{"formula": "Cu3Al", "sg": "#59", "xc": "rev-vdW-DF2", "energy of a Fm-3m polymorph relative to this structure [eV atom⁻¹]": 0.024}